Computed values

Calculations on Mn2TaN3 (Cc) with r²SCAN yield a magnetization M of 0.00 μ_B/atom.
Calculations on RbAgBi2Se4 (Cmc2_1) with r2SCAN+rVV10 yield a magnetization M of 0.00 μ_B/atom.
With r2SCAN+rVV10, we obtain for Rb2AgRhI6 (Fm-3m) a magnetization M of 0.00 μ_B/atom.
Calculations on Rb2BiBS4 (P2_1/m) with r²SCAN yield a magnetization M of 0.00 μ_B/atom.
With r2SCAN+rVV10, we obtain for TlNbOBr4 (C2) a magnetization M of 0.00 μ_B/atom.
With r2SCANh, we obtain for CuGaO(PO4) (C2/c) a magnetization M of 0.00 μ_B/atom.
With r²SCAN, we obtain for LuPt2Cd (I4/mmm) a magnetization M of 0.00 μ_B/atom.
With PBE, we obtain for KCdSb (P4/nmm) a magnetization M of 0.00 μ_B/atom.
Calculations on CoThI5Br (P2_1) with r2SCAN+U yield a magnetization M of 0.00 μ_B/atom.
With r2SCAN+rVV10, we obtain for MnC3Se (P-3m1) a magnetization M of 0.00 μ_B/atom.
With r2SCAN+rVV10, we obtain for Bi2SeS (P3m1) a magnetization M of 0.00 μ_B/atom.
With r²SCAN, we obtain for NaPt2Se3 (P-3m1) a magnetization M of 0.00 μ_B/atom.
Calculations on Na2BeGeO4 (Pc) with PBE yield a magnetization M of 0.00 μ_B/atom.
Calculations on LaMgIrIn4 (P4/mmm) with r²SCAN yield a magnetization M of 0.00 μ_B/atom.
Calculations on SrPd2GaGe (I4mm) with r²SCAN yield a magnetization M of 0.00 μ_B/atom.
With r2SCAN+rVV10, we obtain for Cs2IBr5 (P2_1/m) a magnetization M of 0.00 μ_B/atom.